formula; symmetry; method; lowest optical-branch frequency at the BZ center (negative for an imaginary mode) [cm^-1]
Ga4PN2Sb; I-42m; PBE+D3(BJ); 96.50